First-principles data

When the (10-10) surface of Li3N in P6/mmm (12.5 Å film) is calculated with PET-MAD-S 1.6 (machine-learned potential), the surface energy γ is 0.55 J/m². We ran PET-OMat-S (machine-learned potential) on a neutral In vacancy (site 1 of 3) in In3AlO6 in R3 (40-atom cell, from the pure elements) and found that its E_f is 7.79 eV. We ran revPBE on the (001) orthorhombic Ta2NbV2C5 surface in Immm, No. 71 (15.3 Å thick) and found that its DOS within ~0.2 eV of EF is 0.529 states/eV per atom. We ran PBEsol on an Y-for-Lu substitution in tetragonal LuH2 in I4/mmm, No. 139 (1-in-8 doping, with -2% equibiaxial strain parallel to (001)) and found that its DOS within ~0.4 eV of EF is 0.195 states/eV per atom. We ran PBE+D4 on B2 ZnLa and found that its average vF is 4.197 10⁵ m/s. When a nanosheet of rhombohedral BN (layer count 2) is calculated with LDA (remark: doubtful), the EA is 1.82 eV. In the lab, BN (cubic, F-43m) shows an electron affinity of -0.3 eV. We ran r2SCAN on a F-for-O substitution in calcite-type InBO3 (substitution level 1/24) and found that its lattice parameter along the a axis is 4.874 Å, its lattice constant c is 15.69 Å, its d_avg (doped site to nearest atom) is 1.438 Å and its relative change in volume per atom is 2.586 %. We ran PET-OMat-S (machine-learned potential) on the (10-11) surface of BaTl2 in P63/mmc (8.0 Å film) and found that its surface energy γ is 0.47 J/m².